First-principles data

## Mg3Se2Te (Cc, monoclinic), (010) face, 6.5 Å thick
PET-OMat-S (machine-learned potential) results
specific surface energy: 0.39 J m-2

## Co2AlSi (Fm-3m, cubic)
PBEsol+DMFT results
largest persistent d-electron local moment in the paramagnet: 0.300 μ_B
maximum instantaneous local moment of a d shell: 1.322 μ_B

## nickel dioxide, S_O in a sheet, substituted fraction x = 1/24
HSE06 hybrid DFT results
remark: doubtful
EA: 6.21 eV

## NiCu2Si (I-4m2, tetragonal), (100) face, 9.0 Å thick
HSE06 hybrid DFT results
vacuum work function: 4.52 eV

## Hf5NbRu4 (P4/mmm, tetragonal)
optB88-vdW results
theoretical band gap: 0.00 eV

## Pd2AuAl (P4/mmm), Li substituting for Pd, 1 in 16
r2SCAN+SOC results
remark: doubtful: it includes the strain energy of another functional's geometry
ΔE_sub: 0.25 eV

## Ag3PtF7 (Cm, monoclinic), neutral Pt_i, supercell size: 33 atoms, reference: pure elements
r2SCAN meta-GGA results
remark: doubtful: it includes the strain energy of another functional's geometry
E_f: 1.58 eV

## KMgCuS2 (P-1, triclinic), P_S, substituted fraction x = 1/12
DFT-LDA results
cell spin magnetic moment: 1 μ_B
largest single-site spin moment (m_max): 0.376 μ_B

## Li10CuAgO8 (C2/m)
TASK results
strong-absorption onset (α = 10 μm⁻¹): 2.330 eV
optical reflectance for 589 nm light: 18.13 %
optical constant n at 589 nm: 2.438
absorption index k at 589 nm: 0.303
optical constant n at 193 nm: 1.481
absorption index k at 193 nm: 0.026

## dinickel boride (Fm-3m, cubic), neutral Ni_B, 24-atom simulation cell
HSE06 hybrid DFT results
DOS within ~0.4 eV of EF: 0.332 states/eV per atom

## lithium hafnium chloride, Br_Cl in a sheet, substituted fraction x = 1/24
rMS-RPBEl results
EA: 3.59 eV

## vanadium monoselenide (Cmcm, orthorhombic), Mg_V, substituted fraction x = 1/16
HSE06 hybrid DFT results
theoretical largest Eg near the Fermi energy: 2.499 eV
theoretical energy gap between occupied and unoccupied states: 2.499 eV
cell spin magnetic moment: 3 μ_B
largest single-site spin moment (m_max): 2.627 μ_B

## CdZnO2 (Cmc2_1, orthorhombic), (110) face, 9.1 Å thick
HSE12 results
remark: doubtful: the cells may differ in a second way, such as a distortion that only some of them made, so their differences needn't come from the stated change
valence band maximum below the vacuum level: 6.65 eV

## LuAuAl (P31m, trigonal), Zn_Al, substituted fraction x = 1/9
DFT (PBEsol) results
DOS within ~0.4 eV of EF: 0.504 states/eV per atom

## Ge3AsP2 (C2/m, monoclinic), free-standing 2D crystal, 1 ML
r2SCAN+D3(BJ) results
valence band maximum below the vacuum level: 5.80 eV

## Ca4AuSnN2 (Amm2, orthorhombic), (110) face, 4.3 Å thick
r2SCAN meta-GGA results
DOS within ~0.2 eV of EF: 0.450 states/eV per atom

## Cu2Al (Cmcm, orthorhombic), (001) face, 4.2 Å thick
DFT-LDA results
theoretical band gap: 0.00 eV

## nickel(II) pyrophosphate (C2/m, monoclinic), (110) face, 14.9 Å thick
BEEF-vdW results
remark: not the ground state
theoretical band gap: 0.76 eV

## stannite-type Cu2HgSnS4, Ag_Sn, substituted fraction x = 1/5
r2SCAN meta-GGA results
lattice parameter a: 5.545 Å
lattice constant c: 11.03 Å
average distance from the dopant site to its 4 nearest neighbors: 2.482 Å
atomic volume change ΔΩ/Ω0: -0.666 %

## CoPtNi3 (I4mm, tetragonal), (110) face, 7.3 Å thick
DFT (PBEsol) results
theoretical band gap: 0.00 eV

## HfTiNi2 (R-3m, rhombohedral), (11-20) face, 8.3 Å thick
DFT (PBEsol) results
vacuum work function: 3.96 eV

## UAuCu4 (F-43m, cubic), neutral Au_U, 24-atom simulation cell
DFT (PBEsol) results
remark: not the ground state
mean radial displacement of the defect's first coordination shell (positive outward): -0.029 Å
largest atomic shift in the host crystal: 0.052 Å

## SrNiF4 (Cmc2_1, orthorhombic), (010) face, 14.3 Å thick
DFT (PBEsol) results
remark: not the ground state
largest single-site spin moment (m_max): 1.673 μ_B

## Mg2VI6 (C2/m, monoclinic), free-standing 2D crystal, 1 ML
rVV10 results
cleavage energy Ecl: 0.26 J m-2

## corundum-type gallium(III) oxide, (11-20) face, 5.0 Å thick
r2SCAN meta-GGA results
EA: 5.02 eV
experiment: Ga2O3 (β): electron affinity = 4 eV (bulk)

## IrRh2Co4 (C2/m, monoclinic)
DFT-LDA results
DOS within ~0.2 eV of EF: 1.541 states/eV per atom
spin polarization near the Fermi level: -7.31 %
largest single-site spin moment (m_max): 1.470 μ_B

## ScPt5 (P6/mmm, hexagonal)
r2SCAN meta-GGA results
DOS within ~0.4 eV of EF: 0.689 states/eV per atom

## Mn2Ga5, (100) film, about 9 Å thick, with Sn for the outermost Ga
HSE06 hybrid DFT results
magnetic moment: 0.98 μB/atom

## Ba2CdB2O6, (100)-cut slab, ~8 Å thick, outermost Ba replaced by Sr
HSE06 hybrid DFT results
EA: 1.54 eV

## Pb2CdO2I2 (C2/m, monoclinic), free-standing 2D crystal, number of layers: 2
r2SCAN+rVV10 results
hole effective mass mh* harmonically averaged over directions: 1.101 m₀

## AgAs2 (P2_1/c, monoclinic), Cu_Ag, substituted fraction x = 1/8
r2SCAN-L results
remark: doubtful: it includes the strain energy of another functional's geometry
ΔE_sub: 0.04 eV

## Ru4Co, (0001)-cut slab, thickness ≈ 11 Å, indexed as {111} in the underlying cubic cell, Ir substituted for the outermost Ru
HISS results
DOS within ~0.2 eV of EF: 0.474 states/eV per atom
spin polarization near the Fermi level: 4.64 %
largest single-site spin moment (m_max): 2.071 μ_B